Compound & Case & Functional & Shortest bond from adsorbate Ge to surface O [Å] & Largest change in Ge-H bond length on adsorption [Å] \\
\hline
GeH2 adsorbed on hydroxylated α-Al2O3(0001), with 15.3 bridging OH per nm² & coverage 0.73 per nm², intact & r²SCAN+rVV10 & 2.06 & 0.019 \\